First-principles data

compound & space group & method & net magnetic moment [μB/atom] \\
\hline
Fe12ThO20 & F23 & r²SCAN+U & 0.00 \\